Calculated properties

According to r²SCAN+rVV10, CeWO$_4$Cl in Pc, no. 7 has a cohesive energy of 6.52 eV atom⁻¹.
At the r2SCAN level, FeB-type HfSi shows a cohesive energy of 6.37 eV atom⁻¹.
According to r²SCAN+rVV10, Cr$_2$N in P-31m, no. 162 has a cohesive energy of 4.58 eV atom⁻¹. Experiment gives Cr2N (P-31m) a cohesive energy of 4.78 eV per atom (hexagonal, atomization enthalpy at 298 K, thermochemical cycle).
According to diffusion Monte Carlo, α-Rh$_2$O$_3$ (with r2SCAN cell and atomic positions) has a cohesive energy of 4.31 eV atom⁻¹.
According to r2SCAN, BaCuTeF in P4/nmm, no. 129 has a cohesive energy of 4.40 eV atom⁻¹.
According to RPA, HfAu$_3$ in Pmmn, no. 59 (with r2SCAN cell and atomic positions) has a cohesive energy of 4.51 eV atom⁻¹.
At the diffusion Monte Carlo level, SiS2-type BeBr$_2$ (geometry from r2SCAN plus rVV10 nonlocal correlation) shows a cohesive energy of 3.26 eV atom⁻¹. When BeBr2 (Ibam) is measured, the cohesive energy is 3.13 eV per atom (heats of formation).
At the r²SCAN+rVV10 level, CuFeSe$_2$ in P-42m, no. 111 shows a cohesive energy of 3.98 eV atom⁻¹.
At the r²SCAN+rVV10 level, BaSO$_4$ in Pnma, no. 62 shows a cohesive energy of 5.30 eV atom⁻¹. When it is measured, the cohesive energy is 2929 kJ/mol (298 K, standard enthalpy of atomisation).
According to r²SCAN+rVV10, rock-salt NaBr has a cohesive energy of 3.11 eV atom⁻¹. In the lab, it shows a cohesive energy of 138.6 kcal/mol.
At the AFQMC level, AuI in P4$_2$/ncm, no. 138 (geometry from r2SCAN plus rVV10 nonlocal correlation) shows a cohesive energy of 2.53 eV atom⁻¹. In experiments on it, the cohesive energy is 117.4 kcal/mol (298 K).
At the r2SCAN level, parawollastonite-type CdSiO$_3$ shows a cohesive energy of 5.22 eV atom⁻¹.
According to r2SCAN, PbCl2-type ThS2 in Pnma has a cohesive energy of 6.23 eV atom⁻¹. Experimentally, ThS2 (Pnma) has a cohesive energy of 6.15 eV per atom (heats of formation).
At the r2SCAN level, Nb$_3$Ir in Pm-3n, no. 223 shows a cohesive energy of 7.07 eV atom⁻¹.
According to r²SCAN+rVV10, rhombohedral AgTaO$_3$ in R3c, no. 161 has a cohesive energy of 6.28 eV atom⁻¹.
According to r²SCAN+rVV10, otavite (CdCO$_3$) has a cohesive energy of 5.06 eV atom⁻¹.